Calculated properties

Within r2SCAN, FeCoAl12 (space group Amm2) is found to have an imaginary part of the interband dielectric function at 3 eV of 32 and an imaginary part of the interband dielectric function at 5 eV of 6.6. YbPdSb (space group Pnma) was studied in r2SCAN, where its imaginary part of the interband dielectric function at 0.5 eV equals 44, its imaginary part of the interband dielectric function at 0.75 eV equals 33, its imaginary part of the interband dielectric function at 1 eV equals 12, its imaginary part of the interband dielectric function at 1.25 eV equals 9.0, its imaginary part of the interband dielectric function at 1.5 eV equals 8.4 and its imaginary part of the interband dielectric function at 2 eV equals 9.0. Within r2SCAN, La3Rh4Si2 (space group C2/m) is found to have an imaginary part of the interband dielectric function at 3 eV of 14 and an imaginary part of the interband dielectric function at 5 eV of 7.0. Sc3Ru2Si4 (space group C2/m) was studied in r2SCAN, where its imaginary part of the interband dielectric function at 0.5 eV equals 47, its imaginary part of the interband dielectric function at 0.75 eV equals 41, its imaginary part of the interband dielectric function at 1 eV equals 30, its imaginary part of the interband dielectric function at 1.25 eV equals 27, its imaginary part of the interband dielectric function at 1.5 eV equals 22 and its imaginary part of the interband dielectric function at 2 eV equals 17. Within r2SCAN, MgNi2RuC (space group P4/mmm) is found to have an imaginary part of the interband dielectric function at 0.5 eV of 78, an imaginary part of the interband dielectric function at 0.75 eV of 37, an imaginary part of the interband dielectric function at 1 eV of 25, an imaginary part of the interband dielectric function at 1.25 eV of 37, an imaginary part of the interband dielectric function at 1.5 eV of 36 and an imaginary part of the interband dielectric function at 2 eV of 21. Within r2SCAN, Mg5AgGa6 (space group Immm) is found to have an imaginary part of the interband dielectric function at 0.5 eV of 79, an imaginary part of the interband dielectric function at 0.75 eV of 33, an imaginary part of the interband dielectric function at 1 eV of 29, an imaginary part of the interband dielectric function at 1.25 eV of 30, an imaginary part of the interband dielectric function at 1.5 eV of 17 and an imaginary part of the interband dielectric function at 2 eV of 17. MnNi9Ge2 (space group P4/mmm) was studied in r2SCAN, where its imaginary part of the interband dielectric function at 3 eV equals 13 and its imaginary part of the interband dielectric function at 5 eV equals 7.7. Within r2SCAN, BaMg3Ga2 (space group Immm) is found to have an imaginary part of the interband dielectric function at 0.5 eV of 24, an imaginary part of the interband dielectric function at 0.75 eV of 19, an imaginary part of the interband dielectric function at 1 eV of 22, an imaginary part of the interband dielectric function at 1.25 eV of 24, an imaginary part of the interband dielectric function at 1.5 eV of 31 and an imaginary part of the interband dielectric function at 2 eV of 32. Within r2SCAN, Ta6W5Ga (space group Immm) is found to have an imaginary part of the interband dielectric function at 0.5 eV of 76, an imaginary part of the interband dielectric function at 0.75 eV of 54, an imaginary part of the interband dielectric function at 1 eV of 38, an imaginary part of the interband dielectric function at 1.25 eV of 37, an imaginary part of the interband dielectric function at 1.5 eV of 33 and an imaginary part of the interband dielectric function at 2 eV of 27. Within r2SCAN, CuAu5Zn8 (space group I-4) is found to have an imaginary part of the interband dielectric function at 3 eV of 7.4 and an imaginary part of the interband dielectric function at 5 eV of 4.0. Within r2SCAN, Y4P3Se (space group I4/mmm) is found to have an imaginary part of the interband dielectric function at 3 eV of 7.9 and an imaginary part of the interband dielectric function at 5 eV of 8.3. Within r2SCAN, K2Mg5Pb3 (space group I4/mmm) is found to have an imaginary part of the interband dielectric function at 3 eV of 23 and an imaginary part of the interband dielectric function at 5 eV of 1.7. Within r2SCAN, La2Ag4Zn5 (space group Fmmm) is found to have an imaginary part of the interband dielectric function at 3 eV of 8.7 and an imaginary part of the interband dielectric function at 5 eV of 5.7. Ge2Te2S (space group Cmc21) was studied in r2SCAN+rVV10, where its imaginary part of the interband dielectric function at 0.5 eV equals 76, its imaginary part of the interband dielectric function at 0.75 eV equals 36, its imaginary part of the interband dielectric function at 1 eV equals 27, its imaginary part of the interband dielectric function at 1.25 eV equals 15, its imaginary part of the interband dielectric function at 1.5 eV equals 10 and its imaginary part of the interband dielectric function at 2 eV equals 15. Within r2SCAN, Ti8O2N3 (space group C2/m) is found to have an imaginary part of the interband dielectric function at 0.5 eV of 78, an imaginary part of the interband dielectric function at 0.75 eV of 47, an imaginary part of the interband dielectric function at 1 eV of 34, an imaginary part of the interband dielectric function at 1.25 eV of 32, an imaginary part of the interband dielectric function at 1.5 eV of 31 and an imaginary part of the interband dielectric function at 2 eV of 24. Ca2MgCu2 (space group C2/c) was studied in r2SCAN, where its imaginary part of the interband dielectric function at 0.5 eV equals 118, its imaginary part of the interband dielectric function at 0.75 eV equals 53, its imaginary part of the interband dielectric function at 1 eV equals 33, its imaginary part of the interband dielectric function at 1.25 eV equals 22, its imaginary part of the interband dielectric function at 1.5 eV equals 13 and its imaginary part of the interband dielectric function at 2 eV equals 6.5.